DFT results

Calculations on CCCH2CHC(O)O on Ir(100) with rev-vdW-DF2 yield a shortest C-Ir distance (adsorbate C, surface Ir) of 1.96 Å, a shortest O-Ir distance (adsorbate O, surface Ir) of 2.11 Å, a longest C–C bond in the adsorbed species of 1.52 Å and a longest intra-adsorbate C-O bond length of 1.34 Å.